Calculated properties

formula; case; theory; remark; Vineyard frequency prefactor, hop along [010] [THz]; imaginary frequency of the transition state for diffusion along [010] (absolute value) [THz]
Si adatom on the Si-terminated (101) surface of C11b WSi₂; ideal surface with the energetically preferred termination; r2SCAN; "not checked against measurements; this ideal face wouldn't be stable in equilibrium"; 2.3; 0.6